| compound | symmetry | theory | remark | computed bandgap [eV] |
|---|---|---|---|---|
| Pr$_{2}$GaSbO$_{7}$ | #74 | hybrid DFT (HSE06) | 4f levels left out | 3.92 |
| Cs$_{2}$Hg$_{3}$Br$_{8}$ | #12 | hybrid DFT (HSE06) | - | 3.62 |
| Na$_{4}$Be$_{2}$SnSi$_{6}$O$_{18}$·2H$_{2}$O | #15 | hybrid DFT (HSE06) | - | 6.15 |
| SrBr3 | Pmmn | hybrid DFT (HSE06) | - | 0.00 |
| RbGe$_{2}$Cl$_{5}$ | #63 | hybrid DFT (HSE06) | - | 2.85 |
| C8H10Br2 | C2/c | r2SCAN+rVV10 | - | 4.20 |
| TiTeSe$_{4}$ | #12 | r2SCAN+rVV10 | - | 0.08 |
| W$_{2}$MoS$_{6}$ | #187 | hybrid DFT (HSE06) | - | 1.42 |
| Cs2NaWCl6 | Fm-3m | r2SCAN+U+rVV10 | - | 3.82 |
| ScHf$_{2}$Rh$_{3}$ | #123 | DFT (r2SCAN) | - | 0.00 |
| K$_{2}$HgSnI$_{4}$ | #12 | hybrid DFT (HSE06) | - | 2.60 |
| Ce2GeCl2 | P-3m1 | r2SCAN+rVV10 | - | 0.18 |
| Rb2PbHfTe4 | P2/m | r2SCAN+rVV10 | - | 0.59 |
| K$_{2}$Ca$_{3}$Si$_{3}$O$_{10}$ | #15 | hybrid DFT (HSE06) | - | 6.69 |
| Ga$_{2}$TeSe$_{2}$ | #9 | hybrid DFT (HSE06) | - | 1.13 |
| Ba$_{2}$GeSe$_{2}$S$_{2}$ | #11 | hybrid DFT (HSE06) | - | 2.87 |